DFT results

r2SCAN meta-GGA run on cubic SnTi3 (Pm-3m), Sb_Sn defect, 1 of 8 replaced finished: density of states within about 0.4 eV of the Fermi level = 1.341 states/eV per atom
HSE06 hybrid DFT run on tetragonal Mo2TaTi (P4mm) finished: density of states within about 0.4 eV of the Fermi level = 0.813 states/eV per atom
HSE12s run on Sc2Pd2Pb (P4/mbm), In substituting for Pb, 1 in 6 finished: density of states within about 0.4 eV of the Fermi level = 0.448 states/eV per atom
DFT-LDA run on orthorhombic MoNb2Se8W (Pmm2) finished: density of states within about 0.4 eV of the Fermi level = 0.542 states/eV per atom
TM run on orthorhombic Hf2Si2TaW (Pmn21) finished: density of states within about 0.4 eV of the Fermi level = 0.264 states/eV per atom
HSE06 hybrid DFT run on hexagonal N8Nb5Ta3 (P-6m2) finished: density of states within about 0.4 eV of the Fermi level = 0.142 states/eV per atom
r2SCAN+rVV10 run on MgNiSi (P4/nmm), Au substituting for Ni, 1 in 8 finished: density of states within about 0.4 eV of the Fermi level = 0.475 states/eV per atom
rev-vdW-DF2 run on hexagonal Ge3Ti5 (P63/mcm), Cu_Ge defect, 1 of 12 replaced finished: density of states within about 0.4 eV of the Fermi level = 0.786 states/eV per atom
r2SCAN+SOC run on monoclinic AlAuLa4Zn2 (C2/m) finished: density of states within about 0.4 eV of the Fermi level = 0.816 states/eV per atom
DFT-LDA run on monoclinic GaNi2P (P21/c) finished: density of states within about 0.4 eV of the Fermi level = 0.338 states/eV per atom
WC run on chromium gallium carbide MAX phase finished: density of states within about 0.4 eV of the Fermi level = 0.897 states/eV per atom
TM run on triclinic In7Sc3 (P-1), Hf_Sc defect (next to 10 In and 2 Sc), 1 of 9 replaced finished: density of states within about 0.4 eV of the Fermi level = 0.505 states/eV per atom
HSEsol run on tetragonal Al3SiSr (I4mm) finished: density of states within about 0.4 eV of the Fermi level = 0.311 states/eV per atom
TM run on orthorhombic PRuTa (Pnma), neutral Ru_Ta defect, cell size N_atoms = 24 finished: density of states within about 0.4 eV of the Fermi level = 0.392 states/eV per atom
r2SCAN+rVV10 run on tetragonal AsNbSc (P4/nmm), Hf_Sc defect, 1 of 8 replaced finished: density of states within about 0.4 eV of the Fermi level = 0.510 states/eV per atom
r2SCAN meta-GGA run on orthorhombic Co6ScTi5 (Immm), neutral Sc_Co defect (next to 6 Co, 1 Sc and 7 Ti), cell size N_atoms = 24 finished: density of states within about 0.4 eV of the Fermi level = 0.695 states/eV per atom, spin polarisation near the Fermi level = 32.72 %, net spin moment of the cell = 6.494 μB, largest spin moment on one atom = 1.361 μB
DFT (PBEsol) run on cubic HfIr2Mn (Fm-3m), neutral Mn_Ir defect, cell size N_atoms = 32 finished: density of states within about 0.4 eV of the Fermi level = 0.507 states/eV per atom, spin polarisation near the Fermi level = 46.82 %, net spin moment of the cell = 38.36 μB, largest spin moment on one atom = 3.854 μB
HISS run on BiInNi2O6 (R3), Sn substituting for Bi, 1 in 4 finished: density of states within about 0.4 eV of the Fermi level = 0.071 states/eV per atom, spin polarisation near the Fermi level = 100 %, net spin moment of the cell = 15 μB, largest spin moment on one atom = 1.765 μB
HSE06 hybrid DFT run on cubic BiGaZr6 (Pm-3), Hf_Zr defect, 1 of 24 replaced finished: density of states within about 0.4 eV of the Fermi level = 0.953 states/eV per atom
r2SCAN meta-GGA run on orthorhombic Mo2Nb3W (Imma) finished: density of states within about 0.4 eV of the Fermi level = 0.672 states/eV per atom
HSE06 hybrid DFT run on hexagonal Ag3Mg3Pd2 (P-62m), Cd_Mg defect, 1 of 9 replaced finished: density of states within about 0.4 eV of the Fermi level = 0.278 states/eV per atom
HISS run on monoclinic Ca2RuSi2 (C2/m), Ge_Si defect (3-fold site), 1 of 12 replaced finished: density of states within about 0.4 eV of the Fermi level = 0.364 states/eV per atom
r2SCAN+SOC run on tetragonal AuIn2Sc3 (P4/mmm), Sn_In defect, 1 of 8 replaced finished: density of states within about 0.4 eV of the Fermi level = 0.781 states/eV per atom
HSE12s run on Ti5NbCN5 (P3m1) finished: density of states within about 0.4 eV of the Fermi level = 0.298 states/eV per atom
MVS run on cubic BiSbZr6 (Pm-3), neutral V_Sb defect, cell size N_atoms = 32 finished: density of states within about 0.4 eV of the Fermi level = 1.214 states/eV per atom
r2SCAN meta-GGA run on tetragonal Ta8Zn (I4/mmm) finished: density of states within about 0.4 eV of the Fermi level = 0.893 states/eV per atom
HSE06 hybrid DFT run on Ti6Pt7Al16 (Fm-3m), Pb substituting for Al (13-fold site), 1 in 16 finished: density of states within about 0.4 eV of the Fermi level = 0.223 states/eV per atom
r2SCAN+SOC run on Sc2Ni6B (Fm-3m), Al substituting for B, 1 in 4 (remark: doubtful: the average over energy may be far from the value at the Fermi level itself, and can even change the other way) finished: density of states within about 0.4 eV of the Fermi level = 0.498 states/eV per atom
r2SCAN meta-GGA run on Sc2Rh5B2Si (P4/mbm), C substituting for B, 1 in 8 finished: density of states within about 0.4 eV of the Fermi level = 0.257 states/eV per atom
r2SCAN+SOC run on trigonal Al2AsGa2Sb3 (P3m1), neutral V_Sb defect (next to 1 Al and 3 Ga), cell size N_atoms = 32 finished: density of states within about 0.4 eV of the Fermi level = 0.090 states/eV per atom
rVV10 run on trigonal Hf2S5TaTe (P3m1) finished: density of states within about 0.4 eV of the Fermi level = 0.364 states/eV per atom
HISS run on cubic Ag7Al (Fm-3m) (remark: doubtful) finished: density of states within about 0.4 eV of the Fermi level = 0.186 states/eV per atom